ZnLa2Si in #225 | WC | density of states N(E) averaged over approximately E_F ± 0.2 eV 0.703 states/eV per atom | mean magnitude of the group velocity on the Fermi surface 3.605 10⁵ m/s
AlTa in #198 | PBEsol | average volume per atom 16.9 Å3/atom
MgBaAsF in #129, same cell size and shape as BaMgPF | PBEsol | lowest Γ-point phonon frequency excluding acoustic modes (imaginary reported as negative) 79.23 cm⁻¹ | relative permittivity ε_r (electronic contribution, averaged over directions) 6.296 | long-wavelength refractive index n_∞ averaged over polarisation directions 2.509
SnIn2STe2 in #156 | PBEsol | lowest Γ-point phonon frequency excluding acoustic modes (imaginary reported as negative) 50.91 cm⁻¹